Computed values

* Tb2RuB6 (Pbam, #55): r²SCAN volume-normalised absorption cross-section of a small spherical particle in water over 400–700 nm 11 μm²/μm³, volume-normalised absorption cross-section of a small spherical particle in water over 700–1350 nm 3.1 μm²/μm³
* rock-salt tantalum monocarbide (Fm-3m, #225): r²SCAN volume-normalised absorption cross-section of a small spherical particle in water over 400–700 nm 30 μm²/μm³, volume-normalised absorption cross-section of a small spherical particle in water over 700–1350 nm 3.3 μm²/μm³
* BaYPd2As2 (P-3m1, #164): r²SCAN volume-normalised absorption cross-section of a small spherical particle in water over 400–700 nm 21 μm²/μm³, volume-normalised absorption cross-section of a small spherical particle in water over 700–1350 nm 8.1 μm²/μm³
* La4GeTeS2 (P2/m): r²SCAN+rVV10 volume-normalised absorption cross-section of a small spherical particle in water over 400–700 nm 18 μm²/μm³, volume-normalised absorption cross-section of a small spherical particle in water over 700–1350 nm 14 μm²/μm³